Simulation summary

Crystal; Space group; Method; Cell volume per atom [Å^3/atom]
Hf3GeSn2; P3m1, No. 156; r²SCAN; 28.1